1. S_Si defect 1.4 Å beneath the Si-terminated MnP-type RhSi(011) surface, indexed with b < a < c, S off-site after relaxation: rev-vdW-DF2 perpendicular height of sulfur measured from the outermost atoms of the clean surface 0.34 Å, off-site relaxation distance of sulfur 1.72 Å, S–Si nearest-neighbour distance 2.38 Å, S–Rh nearest-neighbour distance 2.40 Å, AIM atomic charge q_S -0.56 e, maximum displacement of the host atoms 0.97 Å
2. NiSi(111) slab with one S atom substituted at the Ni site 0.5 Å below its Ni/Si-terminated surface, indexed with b < a < c, S off-site after relaxation: rev-vdW-DF2 (remark: metastable, as the impurity lies lower away from the site) perpendicular height of sulfur measured from the outermost atoms of the clean surface 0.83 Å, off-site relaxation distance of sulfur 1.75 Å, S–Si nearest-neighbour distance 2.25 Å, AIM atomic charge q_S -1.16 e, maximum displacement of the host atoms 0.52 Å